Simulation summary

Ta2WMoP4 (space group Pmm2) / PBEsol / E<sub>f</sub>: -0.82 eV atom⁻¹
SrSe4 (space group Cmmm) / MACE-MPA-0 (machine-learned potential) / softest optical mode frequency at q = 0 (negative if unstable): -28.17 1/cm
Mg5HgO6 (space group P4/mmm) / HSE06 / DOS near E<sub>F</sub> (about ±0.4 eV): 0.014 states/eV per atom
Al<sub>5</sub>Y (space group P4/mmm) / PBEsol (remark: doubtful) / DOS near E<sub>F</sub> (about ±0.2 eV): 0.460 states/eV per atom
Ga<sub>3</sub>Al<sub>2</sub>N<sub>4</sub>P (space group R3m), -0.5% biaxial strain in the (10-10) plane / HSE12 / strain-induced change in total energy: 0.613 meV/atom / ⟨σ<sub>∥</sub>⟩ (tension positive): -1.723 GPa
Y2SiMoO8 (space group I-4) / r2SCAN-L / atomic volume: 11.6 Å^3/atom
V2Ru3Zn (space group P4/mmm), -1.6% uniaxial strain along [001] / BEEF-vdW / DOS near E<sub>F</sub> (about ±0.2 eV): 0.744 states/eV per atom
VMoGe4 (space group C2/m) / LDA (remark: doubtful: it includes the strain energy of another functional's geometry) / E<sub>f</sub>: -0.23 eV atom⁻¹
CuPdP (space group F-43m) / HSE12s / atomic volume: 14.6 Å^3/atom
MgZrZn (space group P4/nmm), +3.6% biaxial strain in the (001) plane / HSE12s / softest optical mode frequency at q = 0 (negative if unstable): 95.06 1/cm
Ba<sub>3</sub>OS<sub>2</sub> (space group P-3m1), +2.4% uniaxial strain along [1-100] / MACE-MPA-0 (machine-learned potential) / atomic volume: 29.7 Å^3/atom
Sc<sub>2</sub>AgSi<sub>2</sub> (space group P4/mbm) / PBEsol / B<sub>0</sub>: 109 GPa